Task: estimate the r²SCAN result for a (110) slab of Ta3W5 (P4/mmm, #123) (t_film = 6.8 Å).
Answer: average nearest-neighbor distance ⟨d_NN⟩ 2.709 Å, geometric slab thickness excluding atomic radii 4.532 Å and minimum interatomic distance 2.650 Å

Measurements on SnS2 (berndtite, P-3m1) find a bulk modulus of 29 GPa (single crystal, linear P-V fit to 5 GPa, static compression).
Task: estimate the GGA-PBEsol result for SnS2 (Fd-3m, #227).
Answer: bulk modulus 41 GPa

Q: What does MACE-MPA-0 (machine-learned potential) give for Hg2Zn2S3Se (Cm)?
A: The atomic volume is 24.4 Å³/atom.

Task: estimate the GGA-PBEsol result for MnScBiFeO6 (R3).
Answer: atomic volume 10.9 Å³/atom

Task: estimate the r²SCAN result for a (100) slab of SrPtZn (P4/nmm, #129) (t_film = 4.3 Å).
Answer: work function Φ 2.61 eV

Q: What does r²SCAN give for a (110) slab of HfZr3NbN5 (I4mm, #107) (t_film = 9.0 Å)?
A: The average nearest-neighbor distance ⟨d_NN⟩ is 2.183 Å, the geometric slab thickness excluding atomic radii is 7.260 Å and the minimum interatomic distance is 2.097 Å.

Task: estimate the HSE result for double perovskite K2LiAlH6.
Answer: formation energy per atom -0.30 eV per atom

Task: estimate the PBEsol+D3(BJ) result for a (010) slab of B3PAsSb (Cm, #8) (t_film = 6.8 Å) (remark: doubtful: it includes the strain energy of another functional's geometry).
Answer: specific surface energy 1.98 J/m^2

Task: estimate the r²SCAN result for Ta substituting for Sc (8-fold site) in Sc4Pt3Ag (R-3m) (1 in 16).
Answer: unit-cell parameter a 4.686 Å, lattice parameter c 22.98 Å, mean dopant–neighbour distance over the 8 closest atoms 2.748 Å and change in average atomic volume 0.310 %

Task: estimate the PET-OMat-S (machine-learned potential) result for Ta6IrRh (Pm-3, #200).
Answer: atomic volume 17.2 Å³/atom

Task: estimate the HSE result for a (100) slab of HfNbSn (I4/mmm, #139) (t_film = 6.0 Å) (remark: doubtful: it includes the strain energy of another functional's geometry).
Answer: specific surface energy 2.13 J/m^2

Task: estimate the HSE result for Sn(In) (site 1 of 4) in In4Al3As6Sb (Cm, #8) (1-in-12 replacement).
Answer: calculated largest E_g near the Fermi energy 0.611 eV and calculated ε(lowest unoccupied) − ε(highest occupied) 0.000 eV

Q: What does HSEsol give for a (10-10) slab of NbCrSi (P-62m, #189) (t_film = 5.7 Å)?
A: The work function Φ is 4.25 eV.

Task: estimate the rVV10 result for Al2S2Se (C2/m, #12).
Answer: bulk modulus 32 GPa

Q: What does optB86b-vdW give for Na substituting for Pt (site 1 of 2) in D024 TiPt3 (P63/mmc) (8.33% Na) (remark: doubtful: the average over energy may be far from the value at the Fermi level itself, and can even change the other way)?
A: The DOS within ~0.4 eV of E_F is 0.577 states/eV per atom.

Task: estimate the HSE result for inverse Heusler Fe2CoGe.
Answer: DOS within ~0.2 eV of E_F 0.559 states/eV per atom, DOS spin polarization near E_F -57.75 % and largest single-site spin moment (m_max) 3.045 μB

Task: estimate the GGA-PBEsol result for a (001) slab of CaInF6 (Fm-3m, #225) (t_film = 12.9 Å).
Answer: specific surface energy 0.26 J/m^2

Task: estimate the HSE06+D3(BJ) result for a two-dimensional (2D) nanosheet of Ti3VTe8 (R-3m, #166) (number of layers: 1) (remark: doubtful: the cells may be in different spin or electronic states, so their differences needn't come from the stated change).
Answer: DOS spin polarization near E_F 19.84 % and largest single-site spin moment (m_max) 1.991 μB

Q: What does HSE give for Pb4Sn4Se3Te5 (Cm, #8)?
A: The formation energy per atom is -0.41 eV per atom.

Task: estimate the r²SCAN result for the (001) surface of Ti2Sn (Cmcm) (11.1 Å film).
Answer: average nearest-neighbor distance ⟨d_NN⟩ 2.837 Å, geometric slab thickness excluding atomic radii 9.063 Å and minimum interatomic distance 2.794 Å

Q: What does TM give for a neutral H interstitial in BaZrSiO5 (C2/c) (32-atom cell)?
A: The M_tot per cell is 1 μB.

Task: estimate the LDA result for Cd2Si2SbPAs2 (C2, #5) (remark: doubtful: it includes the strain energy of another functional's geometry).
Answer: formation energy per atom -0.06 eV per atom

Q: What does HISS give for a (11-20) slab of PtNi2Cu3 (P-6m2, #187) (t_film = 5.2 Å) (remark: doubtful: it includes the strain energy of another functional's geometry)?
A: The specific surface energy is 0.90 J/m^2.

Q: What does GGA-PBEsol give for Zn(Cu) (7-fold site) in YCu3P2 (P-3m1, #164) (3.7% Zn doping)?
A: The unit-cell parameter a is 3.934 Å, the lattice parameter c is 6.495 Å, the mean dopant–neighbour distance over the 7 closest atoms is 2.487 Å and the change in average atomic volume is 0.515 %.